formula & space group & theory & density of states within about 0.4 eV of the Fermi energy [states/eV per atom] \\
\hline
RuNi$_2$Al$_3$ & P4/mmm & LDA & 0.399 \\